Crystal  Space group  Case  Theory  Remark  Surface energy [J m⁻²]
CaMoO3  Pnma  (101) surface  r²SCAN  -  1.4
Ti6Mo2Ge  R-3  (10-10) surface  r²SCAN  -  1.9
Ti2Fe3Al  P63/mmc  (0001) surface  r²SCAN  -  2.4
Al₁₉Co₆(100) surface  C2/m  spin-unpolarized  r²SCAN  -  1.4
Na₆Cd₂O₈(101̄1) surface  P6̄m2  -  r²SCAN+rVV10  perhaps lowered by a distortion  1.0
Ni₉Hf₂Ge(101) surface  P4/mmm  spin-unpolarized  r²SCAN  -  2.5
GaCuMn₂(112) surface  I4/mmm  -  r²SCAN  -  1.4
beryllium dibromide(010) surface  Pca2₁  -  r²SCAN+rVV10  -  0.1
WTaFeMnSr₂Ba₂O₁₂(210) surface  P4̄  -  r²SCAN  -  1.1
AlBe₂CuFe₂(103) surface  P4/mmm  -  r²SCAN  -  2.0
Ba3SrAl2Os2O12  Pn-3m  (100) surface  r²SCAN  -  1.4
Hf₂CdO₅(001) surface  Cmcm  -  r²SCAN  -  1.0
monoclinic thallium gallium selenide(112) surface  -  -  r²SCAN  perhaps lowered by a distortion  0.2
ZnPd₂Mn(100) surface  Pmma  -  r²SCAN  -  1.6
In₂CdPt(111) surface  Cmcm  -  r²SCAN  -  0.8
chalcopyrite zinc tin diarsenide(213) surface  -  -  r²SCAN+rVV10  may be polar  0.9
Co₃Fe₅Hf₂Sc₂(101̄0) surface  P6̄m2  -  r²SCAN  -  2.2
Zn₄P₂S(102) surface  P4₃2₁2  -  r²SCAN+rVV10  perhaps lowered by a distortion  0.7
Sn₂Ge(112̄) surface  C2/m  -  r²SCAN  -  0.7
Co4IrGa8  P4/mmm  (111) surface  r²SCAN  -  1.4
paratellurite (tellurium(IV) oxide)  -  (201) surface plane  r²SCAN  -  0.5
Al₅Os₈Re₂Ta₅(210) surface  I4/m  -  r²SCAN  -  3.1
inverse perovskite SnCa₃O(100) surface  -  -  r²SCAN  may be polar  1.1
Fe₄Nb₂Hf₂Ge₃Si₄(001) surface  Cmm2  alternative termination  r²SCAN  -  1.5
CuSrLiGeSe₄(211) surface  I4̄  -  r²SCAN+rVV10  -  0.6
RbLiN₂O₆(101̄) surface  P2₁  -  r²SCAN  -  0.1
Ta₄Ba₃O₁₂(210) surface  P4/mmm  -  r²SCAN  -  1.2
inverse Heusler CoFe₂Ge(331) surface  -  -  r²SCAN  -  2.0
Cr2Ru3Al  P-3m1  (10-11) surface  GGA-PBEsol  -  2.9
Sn₂Al₃Nb₁₅(101) surface  P4₂/m  -  r²SCAN  -  2.2
Co5Si3  I4/mcm  (001) surface  r²SCAN  -  1.8
Bi₃In₃Li₂(101̄4) surface  R3m  -  r²SCAN  -  0.3